Relaxed structures from a DFT study of N on O's site next to Sc on Hf's site in HfO2 (P21/c)

They can include metastable forms and reference structures, such as a clean host or a free molecule. Learned potentials proposed many of the starting structures, and made any amorphous part.

A periodic cell (Hf47NO95Sc, charge +2), relaxed in HSE06:
144
Lattice="-4.2463 10.3485 -5.2284 4.2463 10.3485 5.2284 11.134 -5.1742 -5.2284" pbc="T T T"
Hf 7.704 7.599 -9.025
O 6.289 6.463 -7.962
O 6.592 3.862 -7.779
O 6.708 9.076 -7.735
O 3.421 6.873 -7.056
O 8.489 1.852 -6.948
Hf 5.06 2.759 -6.764
Hf 5.109 7.985 -6.751
Hf -0.013 7.991 -6.747
Sc 6.995 5.255 -6.369
Hf 7.33 0.221 -6.309
Hf 2.214 5.389 -6.329
Hf 2.209 10.575 -6.327
Hf 7.345 10.559 -6.318
O 9.097 4.98 -6.228
N 8.715 6.371 -6.199
O 9.068 -0.834 -6.056
O 3.932 4.297 -6.026
O 9.014 9.363 -5.976
O -1.211 9.471 -5.982
O 3.919 9.478 -6.039
O 10.887 -3.84 -5.362
O 10.927 1.309 -5.36
O 5.765 11.695 -5.369
O 5.753 1.318 -5.34
O 0.645 6.509 -5.339
O 5.749 6.533 -5.279
O 11.045 6.538 -5.278
O 0.632 11.675 -5.325
O 10.892 11.683 -5.336
O 6.196 3.821 -5.091
O 1.123 9.032 -5.119
O 6.228 9.053 -5.126
O 8.388 6.457 -4.793
O 2.96 11.251 -4.454
O 8.098 11.25 -4.472
O 8.076 0.889 -4.425
O 2.948 6.056 -4.438
O -2.208 11.231 -4.343
Hf 9.771 -0.195 -4.151
Hf 4.652 10.154 -4.153
Hf 9.784 15.288 -4.151
Hf 4.641 4.962 -4.117
Hf 9.89 5.007 -4.1
Hf 9.785 10.134 -4.125
Hf -0.462 10.155 -4.121
Hf 12.032 2.348 -3.705
Hf 6.877 2.378 -3.707
Hf 1.796 7.571 -3.726
Hf 6.843 7.623 -3.696
Hf 12.075 7.555 -3.677
Hf 1.779 12.725 -3.696
Hf 6.879 12.716 -3.724
Hf 12.012 12.742 -3.69
O 8.581 3.591 -3.507
O 8.63 -1.71 -3.42
O 3.462 3.484 -3.373
O -1.636 8.641 -3.386
O 3.496 8.647 -3.408
O 3.469 13.844 -3.393
O 8.563 13.818 -3.416
O 8.55 8.733 -3.336
O -1.694 13.715 -3.267
O 5.324 1.26 -2.72
O 10.445 1.263 -2.748
O 5.324 6.441 -2.706
O 10.481 6.424 -2.72
O 0.183 6.47 -2.721
O 0.189 11.619 -2.69
O 5.314 11.595 -2.737
O 10.475 11.58 -2.716
O 5.335 16.783 -2.728
O 5.807 -1.255 -2.503
O 0.686 3.947 -2.509
O 5.789 3.917 -2.485
O 10.942 3.919 -2.52
O 0.705 9.102 -2.511
O 5.81 9.067 -2.507
O 10.922 9.07 -2.492
O 0.682 14.269 -2.471
O 5.802 14.26 -2.509
O 7.734 6.729 -2.014
O 7.657 1.727 -1.851
O 7.638 12.004 -1.851
O 2.517 1.69 -1.804
O 12.781 1.675 -1.844
O 2.517 6.862 -1.826
O 12.783 6.891 -1.803
O 2.531 12.047 -1.822
O 2.531 17.223 -1.819
Hf -0.815 7.896 -1.611
Hf -0.891 2.809 -1.549
Hf 4.227 2.786 -1.512
Hf 9.358 2.813 -1.545
Hf 4.227 7.951 -1.51
Hf 9.351 7.977 -1.534
Hf 4.244 13.154 -1.527
Hf -0.783 13.167 -1.43
Hf 1.33 0.203 -1.074
Hf 1.364 5.373 -1.084
Hf 6.458 5.38 -1.094
Hf 11.596 5.392 -1.069
Hf 6.45 10.547 -1.077
Hf 1.376 10.568 -1.083
Hf 1.349 15.764 -1.064
O 8.157 4.265 -0.788
O 13.296 4.279 -0.791
O 3.038 9.436 -0.78
O 3.045 14.64 -0.779
O 3.013 4.227 -0.717
O 8.125 9.388 -0.743
O 4.868 6.469 -0.097
O 10.022 6.511 -0.116
O 4.89 11.663 -0.117
O 0.221 3.833 0.091
O 5.355 3.841 0.138
O 10.482 3.852 0.095
O 0.094 9.001 0.07
O 5.363 8.993 0.111
O 10.496 9.031 0.109
O 0.249 14.218 0.135
O 5.372 14.183 0.104
O 0.237 19.366 0.116
O 7.243 6.115 0.733
O 2.072 6.008 0.82
O 12.34 6.06 0.796
O 2.115 11.2 0.825
O 7.218 11.247 0.778
O 2.08 16.41 0.835
Hf 3.776 4.918 1.132
Hf 8.919 4.965 1.079
Hf 3.807 10.121 1.101
Hf 8.912 10.121 1.094
Hf 3.808 15.311 1.067
Hf 6.02 7.538 1.532
Hf 11.145 7.551 1.525
Hf 6.02 12.713 1.53
O 2.596 8.622 1.81
O 2.636 13.813 1.807
O 7.708 8.669 1.862
O 4.453 6.418 2.509
O 4.457 11.609 2.502
O 4.915 9.09 2.738
Hf 3.351 7.964 3.697

A periodic cell (Hf47NO95Sc, charge +1, net moment 1 μB), relaxed in HSE06:
144
Lattice="-4.2463 10.3485 -5.2284 4.2463 10.3485 5.2284 11.134 -5.1742 -5.2284" pbc="T T T"
Sc 7.641 7.73 -8.96
O 6.226 6.436 -7.893
O 6.682 3.892 -7.741
O 6.646 9.118 -7.713
O 8.812 6.485 -7.479
O 8.522 1.689 -7.059
O 3.394 6.874 -7.048
Hf 5.089 2.786 -6.771
Hf 5.101 7.969 -6.751
Hf -0.03 8.013 -6.725
Hf 7.318 0.215 -6.319
Hf 7.267 5.319 -6.307
Hf 2.208 5.391 -6.32
Hf 2.224 10.57 -6.319
Hf 7.327 10.558 -6.319
O 9.008 -0.893 -6.019
O 9.003 4.235 -5.995
O 3.924 4.278 -6.011
O 8.996 9.338 -6.008
O 3.923 9.472 -6.021
O -1.246 9.56 -5.892
O 10.999 -3.854 -5.35
O 10.91 6.525 -5.369
O 5.751 1.345 -5.336
O 10.887 1.353 -5.339
O 0.64 6.504 -5.339
O 5.755 6.487 -5.321
O 0.628 11.661 -5.316
O 5.776 11.68 -5.35
O 10.894 11.679 -5.348
O 6.257 3.868 -5.123
O 1.145 8.995 -5.117
O 6.234 9.012 -5.111
O 8.177 6.217 -4.642
O 8.107 11.237 -4.466
O 8.076 0.916 -4.447
O 2.957 6.035 -4.43
O 2.971 11.237 -4.443
Hf 9.799 4.98 -4.17
Hf 9.765 -0.189 -4.144
Hf 4.654 4.95 -4.125
Hf -0.337 10.085 -4.051
Hf 4.676 10.13 -4.139
Hf 9.792 10.116 -4.147
Hf 9.827 15.334 -4.128
Hf 6.894 2.385 -3.687
Hf 12.014 2.381 -3.709
Hf 1.793 7.519 -3.695
Hf 6.903 7.55 -3.713
Hf 12.031 7.552 -3.701
Hf 1.819 12.731 -3.707
Hf 6.909 12.719 -3.716
Hf 12.034 12.709 -3.702
N -2.16 11.264 -3.561
O 8.601 -1.697 -3.402
O 3.477 3.448 -3.384
O 8.571 3.552 -3.381
O -1.609 8.611 -3.405
O 3.492 8.637 -3.412
O 8.582 8.685 -3.366
O -1.643 13.832 -3.383
O 3.502 13.84 -3.395
O 8.618 13.83 -3.416
O 5.325 1.265 -2.714
O 10.445 1.278 -2.735
O 0.208 6.421 -2.721
O 5.338 6.429 -2.731
O 10.463 6.435 -2.743
O 0.301 11.606 -2.717
O 5.339 11.609 -2.737
O 10.45 11.59 -2.736
O 5.309 16.806 -2.718
O 5.791 -1.247 -2.492
O 0.678 3.907 -2.503
O 5.789 3.916 -2.495
O 10.934 3.922 -2.503
O 0.702 9.079 -2.486
O 5.808 9.087 -2.496
O 10.922 9.081 -2.506
O 0.698 14.267 -2.485
O 5.826 14.277 -2.505
O 7.688 6.809 -1.886
O 7.657 1.706 -1.834
O 12.781 1.674 -1.835
O 2.533 6.869 -1.825
O 12.79 6.871 -1.829
O 7.655 12.028 -1.84
O 2.562 12.061 -1.814
O 2.512 17.268 -1.798
O 2.479 1.699 -1.729
Hf -0.812 13.188 -1.565
Hf -0.897 2.817 -1.522
Hf 4.217 2.787 -1.502
Hf 9.364 2.822 -1.528
Hf -0.912 7.964 -1.516
Hf 4.242 7.964 -1.531
Hf 9.356 7.972 -1.528
Hf 4.256 13.156 -1.524
Hf 1.256 0.156 -1.175
Hf 1.322 5.391 -1.086
Hf 6.462 5.38 -1.087
Hf 11.603 5.39 -1.09
Hf 1.363 10.579 -1.08
Hf 6.458 10.555 -1.082
Hf 1.356 15.755 -1.079
O 3.036 4.291 -0.789
O 8.161 4.274 -0.76
O 13.324 4.297 -0.786
O 8.145 9.424 -0.753
O 3.051 9.458 -0.798
O 3.061 14.652 -0.795
O 4.902 6.498 -0.122
O 10.035 6.503 -0.115
O 4.896 11.673 -0.118
O 5.359 3.837 0.121
O 10.501 3.849 0.11
O 0.174 3.909 0.073
O 0.224 9.044 0.114
O 5.363 9.009 0.118
O 10.478 9.025 0.121
O 0.24 14.206 0.099
O 5.372 14.184 0.12
O 0.269 19.384 0.117
O 2.074 6.068 0.783
O 7.234 6.092 0.781
O 12.365 6.079 0.789
O 2.084 11.236 0.789
O 7.204 11.239 0.805
O 2.083 16.399 0.795
Hf 3.77 4.956 1.082
Hf 8.936 4.971 1.089
Hf 3.782 10.126 1.066
Hf 8.913 10.139 1.099
Hf 3.8 15.306 1.088
Hf 6.026 7.539 1.52
Hf 11.144 7.551 1.529
Hf 6.013 12.722 1.537
O 2.597 8.642 1.822
O 2.605 13.823 1.827
O 7.691 8.702 1.892
O 4.461 6.429 2.493
O 4.441 11.591 2.478
O 4.904 9.088 2.714
Hf 3.328 7.955 3.699

A periodic cell (Hf47NO95Sc, charge -2), relaxed in HSE06:
144
Lattice="-4.2463 10.3485 -5.2284 4.2463 10.3485 5.2284 11.134 -5.1742 -5.2284" pbc="T T T"
Hf 7.781 7.542 -8.934
O 6.188 6.509 -7.978
N 6.66 3.949 -7.745
O 6.685 9.114 -7.731
O 8.53 6.871 -7.065
O 8.553 1.679 -7.02
O 3.392 6.89 -7.037
Hf 5.171 2.832 -6.801
Hf -0.012 7.977 -6.758
Hf 5.122 7.973 -6.76
Hf 7.313 5.351 -6.365
Hf 7.341 0.236 -6.335
Hf 2.22 5.38 -6.309
Hf 2.211 10.565 -6.311
Hf 7.347 10.566 -6.316
O 9.053 -0.896 -6.017
O 3.916 4.29 -6.01
O 9.068 4.303 -6.016
O -1.183 9.481 -6.039
O 3.925 9.475 -6.024
O 9.041 9.454 -6.024
O 5.76 6.499 -5.351
O 10.844 11.65 -5.374
O 10.908 -3.836 -5.347
O 5.781 1.335 -5.328
O 10.905 1.328 -5.341
O 0.643 6.508 -5.346
O 10.897 6.502 -5.34
O 0.65 11.69 -5.343
O 5.761 11.671 -5.349
O 6.242 3.848 -5.075
O 1.123 9.017 -5.113
O 6.243 9.009 -5.117
O 8.086 0.878 -4.423
O 2.956 6.055 -4.428
O 8.089 6.051 -4.409
O -2.159 11.233 -4.444
O 2.953 11.223 -4.423
O 8.076 11.218 -4.436
Hf 9.797 -0.212 -4.143
Hf 4.674 4.955 -4.148
Hf 9.79 4.959 -4.143
Hf -0.463 10.117 -4.134
Hf 4.673 10.13 -4.145
Hf 9.823 10.159 -4.134
Hf 9.852 15.266 -4.106
Hf 6.894 2.368 -3.702
Hf 12.026 2.376 -3.702
Hf 1.768 7.545 -3.698
Hf 6.918 7.538 -3.712
Hf 12.024 7.54 -3.697
Hf 1.764 12.721 -3.693
Hf 6.898 12.711 -3.694
Sc 12.009 12.783 -3.653
O 8.603 -1.692 -3.402
O 3.48 3.472 -3.402
O 8.612 3.462 -3.406
O -1.59 8.636 -3.409
O 3.494 8.633 -3.415
O 8.622 8.645 -3.406
O -1.64 13.824 -3.409
O 3.481 13.811 -3.415
O 8.544 13.834 -3.421
O 5.323 1.258 -2.725
O 10.447 1.267 -2.733
O 0.217 6.423 -2.728
O 5.336 6.432 -2.734
O 10.458 6.427 -2.724
O 0.198 11.598 -2.726
O 5.301 11.601 -2.73
O 10.417 11.556 -2.695
O 5.328 16.779 -2.732
O 5.801 -1.249 -2.497
O 0.676 3.912 -2.488
O 5.796 3.917 -2.484
O 10.928 3.916 -2.494
O 0.714 9.09 -2.493
O 5.809 9.098 -2.505
O 10.952 9.069 -2.496
O 0.67 14.266 -2.491
O 5.785 14.268 -2.495
O 2.516 1.712 -1.82
O 7.639 1.71 -1.81
O 12.768 1.702 -1.827
O 2.531 6.877 -1.818
O 7.643 6.89 -1.809
O 12.782 6.864 -1.819
O 7.629 12.048 -1.835
O 2.511 12.056 -1.813
O 2.523 17.237 -1.825
Hf -0.892 2.799 -1.521
Hf 4.224 2.802 -1.522
Hf 9.36 2.802 -1.528
Hf -0.922 7.975 -1.546
Hf 4.242 7.978 -1.535
Hf 9.368 7.978 -1.529
Hf -0.905 13.15 -1.523
Hf 4.228 13.151 -1.523
Hf 1.323 0.197 -1.085
Hf 1.331 5.392 -1.086
Hf 6.459 5.391 -1.09
Hf 11.604 5.38 -1.065
Hf 1.328 10.555 -1.085
Hf 6.471 10.576 -1.096
Hf 1.326 15.763 -1.051
O 3.047 4.296 -0.789
O 8.166 4.295 -0.799
O 13.276 4.258 -0.785
O 3.054 9.469 -0.802
O 8.177 9.471 -0.797
O 3.043 14.638 -0.806
O 4.891 6.505 -0.121
O 10.007 6.499 -0.115
O 4.889 11.679 -0.115
O 0.238 19.379 0.038
O 0.242 3.85 0.118
O 5.362 3.849 0.125
O 10.468 3.836 0.114
O 0.245 9.02 0.12
O 5.367 9.012 0.104
O 10.487 9.009 0.115
O 0.234 14.18 0.12
O 5.357 14.192 0.117
O 7.204 6.049 0.795
O 2.086 6.061 0.795
O 12.329 6.055 0.805
O 2.082 11.221 0.795
O 7.205 11.229 0.797
O 2.069 16.378 0.788
Hf 3.796 4.961 1.097
Hf 8.918 4.957 1.088
Hf 3.797 10.127 1.082
Hf 8.928 10.138 1.08
Hf 3.752 15.325 1.081
Hf 6.023 7.548 1.523
Hf 11.156 7.536 1.524
Hf 6.015 12.725 1.53
O 2.608 8.644 1.817
O 7.741 8.638 1.808
O 2.613 13.795 1.818
O 4.456 6.437 2.488
O 4.449 11.596 2.496
O 4.935 9.089 2.699
Hf 3.364 7.974 3.715

A periodic cell (Hf47NO95Sc, charge +2), relaxed in DD-r2SCAN (22% exact exchange):
144
Lattice="-4.2408 10.328 -5.2028 4.2408 10.328 5.2028 11.0645 -5.164 -5.2028" pbc="T T T"
Hf 7.64 7.586 -8.976
O 6.224 6.452 -7.914
O 6.543 3.859 -7.743
O 6.659 9.06 -7.697
O 3.367 6.882 -7.001
O 8.41 1.873 -6.893
Hf 5.018 2.753 -6.728
Hf -0.031 7.975 -6.71
Hf 5.064 7.968 -6.716
Hf 7.276 0.221 -6.277
Sc 6.944 5.244 -6.336
Hf 2.182 5.377 -6.295
Hf 7.289 10.536 -6.285
Hf 2.179 10.552 -6.294
O 9.057 4.956 -6.216
N 8.667 6.348 -6.194
O 9.021 -0.808 -6.043
O 3.91 4.312 -6.013
O 8.959 9.352 -5.957
O -1.209 9.474 -5.967
O 3.896 9.48 -6.023
O 10.811 -3.83 -5.327
O 5.702 1.317 -5.308
O 10.848 1.317 -5.325
O 0.618 6.5 -5.304
O 0.608 11.657 -5.292
O 5.714 11.674 -5.334
O 10.815 11.661 -5.303
O 5.699 6.521 -5.249
O 10.972 6.531 -5.247
O 6.154 3.812 -5.066
O 1.108 9.015 -5.094
O 6.188 9.032 -5.103
O 8.323 6.429 -4.787
O 8.011 0.871 -4.385
O 2.904 6.025 -4.394
O 2.921 11.212 -4.412
O 8.032 11.21 -4.432
O -2.221 11.194 -4.303
Hf 9.714 -0.189 -4.128
Hf 4.606 4.956 -4.093
Hf 9.833 5.002 -4.08
Hf -0.47 10.14 -4.098
Hf 4.62 10.137 -4.129
Hf 9.728 10.118 -4.103
Hf 9.725 15.263 -4.128
Hf 11.961 2.35 -3.685
Hf 6.831 2.377 -3.687
Hf 12.005 7.546 -3.656
Hf 1.771 7.56 -3.703
Hf 6.8 7.608 -3.68
Hf 1.76 12.704 -3.676
Hf 6.833 12.695 -3.703
Hf 11.94 12.721 -3.671
O 8.536 3.577 -3.5
O 8.592 -1.724 -3.42
O 3.449 3.457 -3.372
O -1.625 8.605 -3.388
O 3.481 8.612 -3.405
O 3.455 13.803 -3.387
O 8.526 13.771 -3.415
O 8.511 8.697 -3.333
O -1.685 13.68 -3.262
O 5.283 1.257 -2.701
O 10.379 1.261 -2.727
O 5.285 6.427 -2.687
O 10.416 6.412 -2.703
O 0.165 6.459 -2.698
O 0.178 11.596 -2.672
O 5.273 11.571 -2.715
O 10.408 11.557 -2.696
O 5.293 16.751 -2.707
O 5.778 -1.249 -2.492
O 0.681 3.944 -2.498
O 5.758 3.912 -2.475
O 10.885 3.915 -2.509
O 0.697 9.089 -2.498
O 5.781 9.051 -2.496
O 10.868 9.057 -2.482
O 0.678 14.245 -2.461
O 5.774 14.236 -2.498
O 7.686 6.72 -1.997
O 2.484 1.709 -1.775
O 7.603 1.741 -1.826
O 12.7 1.691 -1.815
O 2.485 6.871 -1.796
O 12.7 6.903 -1.771
O 2.499 12.046 -1.79
O 7.582 12 -1.822
O 2.499 17.211 -1.788
Hf -0.827 7.892 -1.593
Hf -0.89 2.802 -1.537
Hf 4.203 2.78 -1.501
Hf 9.309 2.806 -1.533
Hf 4.203 7.935 -1.5
Hf 9.303 7.959 -1.525
Hf 4.22 13.127 -1.514
Hf -0.777 13.14 -1.425
Hf 1.318 0.201 -1.066
Hf 1.347 5.366 -1.077
Hf 6.421 5.367 -1.085
Hf 11.534 5.38 -1.063
Hf 1.365 10.545 -1.075
Hf 6.412 10.524 -1.069
Hf 1.339 15.73 -1.055
O 8.125 4.271 -0.791
O 13.243 4.293 -0.803
O 3.039 9.443 -0.792
O 8.092 9.384 -0.752
O 3.042 14.634 -0.787
O 3.009 4.243 -0.73
O 4.837 6.46 -0.09
O 9.966 6.501 -0.109
O 4.858 11.644 -0.107
O 0.225 3.827 0.09
O 5.334 3.833 0.136
O 10.437 3.844 0.093
O 0.108 8.99 0.073
O 5.344 8.974 0.11
O 10.452 9.014 0.106
O 0.255 14.19 0.132
O 5.352 14.156 0.102
O 0.242 19.327 0.113
O 7.199 6.09 0.746
O 2.047 5.98 0.835
O 12.267 6.028 0.813
O 2.089 11.155 0.847
O 7.171 11.207 0.794
O 2.056 16.357 0.855
Hf 3.76 4.915 1.127
Hf 8.881 4.959 1.078
Hf 3.794 10.106 1.1
Hf 8.872 10.106 1.092
Hf 3.794 15.288 1.069
Hf 5.993 7.528 1.528
Hf 11.093 7.542 1.519
Hf 5.992 12.693 1.525
O 2.605 8.584 1.785
O 7.688 8.636 1.842
O 2.646 13.764 1.783
O 4.432 6.405 2.504
O 4.435 11.586 2.499
O 4.905 9.076 2.723
Hf 3.347 7.946 3.682

A periodic cell (Hf47NO95Sc, charge +1, net moment 1 μB), relaxed in DD-r2SCAN (22% exact exchange):
144
Lattice="-4.2408 10.328 -5.2028 4.2408 10.328 5.2028 11.0645 -5.164 -5.2028" pbc="T T T"
Sc 7.578 7.714 -8.922
O 6.166 6.422 -7.854
O 6.633 3.887 -7.707
O 6.597 9.102 -7.681
O 8.737 6.48 -7.434
O 8.448 1.702 -7.011
O 3.342 6.88 -6.997
Hf 5.048 2.778 -6.737
Hf -0.049 7.991 -6.693
Hf 5.058 7.95 -6.718
Hf 7.263 0.212 -6.29
Hf 7.216 5.31 -6.28
Hf 2.177 5.377 -6.29
Hf 2.194 10.546 -6.291
Hf 7.27 10.535 -6.29
O 8.96 -0.873 -6.008
O 8.953 4.239 -5.979
O 3.9 4.288 -5.999
O 8.941 9.329 -5.994
O 3.901 9.473 -6.01
O -1.247 9.552 -5.876
O 10.92 -3.846 -5.321
O 5.701 1.343 -5.308
O 10.811 1.352 -5.309
O 0.615 6.494 -5.309
O 5.707 6.476 -5.293
O 10.835 6.512 -5.342
O 0.604 11.639 -5.288
O 5.725 11.659 -5.319
O 10.818 11.657 -5.319
O 6.216 3.857 -5.101
O 1.132 8.975 -5.098
O 6.195 8.992 -5.091
O 8.118 6.196 -4.61
O 8.011 0.896 -4.41
O 2.914 6.003 -4.391
O 2.928 11.192 -4.403
O 8.042 11.199 -4.431
Hf 9.743 4.972 -4.151
Hf 9.707 -0.186 -4.125
Hf 4.621 4.942 -4.105
Hf 4.643 10.114 -4.119
Hf 9.734 10.099 -4.127
Hf 9.767 15.306 -4.109
Hf -0.342 10.067 -4.036
Hf 6.847 2.384 -3.671
Hf 11.944 2.378 -3.693
Hf 1.773 7.507 -3.678
Hf 6.856 7.539 -3.694
Hf 11.959 7.54 -3.686
Hf 1.797 12.708 -3.691
Hf 6.863 12.697 -3.699
Hf 11.964 12.687 -3.686
N -2.17 11.223 -3.54
O 8.563 -1.713 -3.404
O 3.464 3.421 -3.385
O 8.529 3.532 -3.378
O -1.598 8.578 -3.405
O 3.48 8.599 -3.415
O 8.541 8.655 -3.362
O -1.633 13.782 -3.389
O 3.49 13.792 -3.397
O 8.579 13.785 -3.416
O 5.285 1.261 -2.698
O 10.379 1.274 -2.718
O 0.193 6.406 -2.705
O 5.298 6.414 -2.714
O 10.398 6.421 -2.727
O 0.286 11.579 -2.703
O 5.298 11.584 -2.719
O 10.385 11.566 -2.72
O 5.268 16.771 -2.7
O 5.762 -1.243 -2.485
O 0.674 3.902 -2.497
O 5.759 3.91 -2.487
O 10.88 3.916 -2.497
O 0.699 9.062 -2.48
O 5.778 9.071 -2.489
O 10.869 9.065 -2.5
O 0.691 14.238 -2.48
O 5.796 14.251 -2.499
O 7.634 6.811 -1.862
O 7.601 1.722 -1.808
O 12.702 1.687 -1.812
O 2.5 6.877 -1.799
O 12.708 6.876 -1.804
O 7.6 12.022 -1.816
O 2.529 12.058 -1.787
O 2.479 17.252 -1.772
O 2.45 1.713 -1.706
Hf -0.814 13.154 -1.562
Hf -0.896 2.808 -1.516
Hf 4.193 2.778 -1.496
Hf 9.315 2.814 -1.521
Hf -0.909 7.945 -1.51
Hf 4.218 7.946 -1.523
Hf 9.308 7.954 -1.521
Hf 4.233 13.126 -1.517
Hf 1.247 0.155 -1.169
Hf 1.312 5.377 -1.083
Hf 6.424 5.365 -1.082
Hf 11.541 5.377 -1.087
Hf 6.421 10.531 -1.078
Hf 1.352 10.554 -1.076
Hf 1.343 15.718 -1.076
O 3.034 4.304 -0.806
O 8.131 4.283 -0.771
O 13.27 4.307 -0.801
O 8.114 9.422 -0.764
O 3.05 9.461 -0.814
O 3.057 14.643 -0.811
O 4.87 6.486 -0.117
O 9.978 6.491 -0.111
O 4.865 11.652 -0.113
O 5.34 3.827 0.115
O 10.457 3.839 0.103
O 0.179 3.899 0.066
O 0.231 9.024 0.106
O 5.343 8.989 0.112
O 10.434 9.005 0.115
O 0.244 14.175 0.092
O 5.352 14.154 0.113
O 0.275 19.344 0.113
O 2.052 6.035 0.795
O 12.292 6.048 0.801
O 7.186 6.061 0.795
O 2.062 11.193 0.802
O 7.158 11.198 0.817
O 2.06 16.346 0.806
Hf 3.756 4.948 1.074
Hf 8.897 4.964 1.084
Hf 3.768 10.109 1.06
Hf 8.874 10.122 1.093
Hf 3.786 15.279 1.082
Hf 5.998 7.527 1.513
Hf 11.091 7.54 1.52
Hf 5.986 12.7 1.528
O 2.604 8.604 1.794
O 2.612 13.775 1.798
O 7.671 8.667 1.867
O 4.439 6.413 2.484
O 4.42 11.567 2.47
O 4.893 9.073 2.696
Hf 3.325 7.936 3.681

A periodic cell (Hf47NO95Sc, charge -2), relaxed in DD-r2SCAN (22% exact exchange):
144
Lattice="-4.2408 10.328 -5.2028 4.2408 10.328 5.2028 11.0645 -5.164 -5.2028" pbc="T T T"
Hf 7.716 7.531 -8.891
O 6.13 6.496 -7.935
N 6.609 3.945 -7.71
O 6.637 9.098 -7.699
O 8.478 1.694 -6.967
O 3.341 6.896 -6.985
O 8.455 6.877 -7.012
Hf 5.127 2.824 -6.767
Hf -0.029 7.959 -6.724
Hf 5.078 7.954 -6.726
Hf 7.285 0.232 -6.304
Hf 7.258 5.338 -6.333
Hf 2.188 5.367 -6.278
Hf 2.18 10.541 -6.28
Hf 7.291 10.542 -6.286
O 9.005 -0.875 -6.004
O 3.89 4.298 -5.996
O 9.021 4.315 -6.003
O -1.18 9.482 -6.028
O 3.902 9.477 -6.012
O 8.993 9.455 -6.013
O 10.833 -3.827 -5.316
O 5.731 1.336 -5.298
O 10.83 1.328 -5.31
O 0.617 6.498 -5.314
O 5.71 6.488 -5.319
O 10.822 6.492 -5.308
O 10.772 11.631 -5.341
O 0.625 11.669 -5.311
O 5.711 11.651 -5.317
O 6.202 3.839 -5.054
O 1.109 8.997 -5.094
O 6.204 8.99 -5.098
O 8.019 0.856 -4.383
O 2.915 6.024 -4.389
O 8.022 6.019 -4.368
O -2.174 11.192 -4.406
O 2.911 11.181 -4.383
O 8.01 11.176 -4.397
Hf 9.738 -0.208 -4.123
Hf 4.641 4.949 -4.126
Hf 9.732 4.953 -4.122
Hf -0.471 10.1 -4.114
Hf 4.64 10.114 -4.124
Hf 9.764 10.142 -4.114
Hf 9.793 15.24 -4.087
Hf 6.849 2.368 -3.684
Hf 11.955 2.375 -3.684
Hf 1.748 7.534 -3.68
Hf 6.871 7.527 -3.694
Hf 11.954 7.529 -3.68
Hf 1.743 12.699 -3.675
Hf 6.852 12.69 -3.676
Sc 11.938 12.758 -3.64
O 8.564 -1.706 -3.402
O 3.467 3.446 -3.401
O 8.575 3.435 -3.407
O -1.576 8.599 -3.41
O 3.481 8.597 -3.416
O 8.583 8.608 -3.407
O -1.626 13.777 -3.41
O 3.468 13.764 -3.416
O 8.507 13.788 -3.423
O 5.283 1.254 -2.706
O 10.382 1.263 -2.714
O 0.203 6.409 -2.709
O 5.296 6.418 -2.715
O 10.393 6.413 -2.706
O 10.352 11.531 -2.678
O 0.183 11.574 -2.707
O 5.261 11.576 -2.711
O 5.288 16.744 -2.713
O 5.772 -1.244 -2.49
O 0.672 3.907 -2.481
O 5.767 3.911 -2.477
O 10.874 3.911 -2.487
O 0.71 9.075 -2.486
O 5.78 9.082 -2.498
O 10.897 9.054 -2.489
O 0.667 14.241 -2.483
O 5.756 14.242 -2.488
O 2.485 1.729 -1.794
O 7.583 1.728 -1.783
O 12.687 1.719 -1.8
O 2.5 6.884 -1.792
O 7.585 6.897 -1.782
O 12.701 6.872 -1.793
O 7.573 12.044 -1.809
O 2.48 12.053 -1.786
O 2.492 17.222 -1.799
Hf -0.89 2.791 -1.514
Hf 4.201 2.794 -1.513
Hf 9.312 2.794 -1.52
Hf -0.92 7.957 -1.538
Hf 4.219 7.96 -1.527
Hf 9.319 7.959 -1.521
Hf -0.903 13.121 -1.515
Hf 4.205 13.123 -1.515
Hf 1.313 0.194 -1.081
Hf 1.32 5.379 -1.081
Hf 6.423 5.378 -1.085
Hf 11.542 5.367 -1.061
Hf 1.317 10.532 -1.08
Hf 6.435 10.553 -1.091
Hf 1.315 15.729 -1.047
O 3.044 4.308 -0.802
O 8.138 4.308 -0.813
O 13.224 4.272 -0.801
O 3.052 9.471 -0.817
O 8.149 9.472 -0.81
O 3.042 14.632 -0.82
O 4.86 6.495 -0.115
O 9.952 6.489 -0.109
O 4.859 11.658 -0.11
O 0.244 19.339 0.034
O 0.247 3.84 0.112
O 5.343 3.84 0.119
O 10.424 3.828 0.109
O 0.251 9 0.114
O 5.348 8.993 0.098
O 10.443 8.99 0.11
O 0.239 14.151 0.114
O 5.337 14.162 0.112
O 2.064 6.029 0.809
O 7.157 6.017 0.809
O 12.259 6.025 0.817
O 2.061 11.18 0.809
O 7.159 11.188 0.81
O 2.047 16.325 0.802
Hf 3.783 4.955 1.092
Hf 8.879 4.951 1.083
Hf 3.784 10.111 1.077
Hf 8.889 10.122 1.075
Hf 3.74 15.298 1.077
Hf 5.997 7.537 1.515
Hf 11.104 7.525 1.517
Hf 5.989 12.704 1.522
O 2.615 8.607 1.789
O 7.723 8.602 1.782
O 2.621 13.748 1.791
O 4.436 6.423 2.481
O 4.429 11.571 2.489
O 4.926 9.074 2.68
Hf 3.361 7.956 3.696
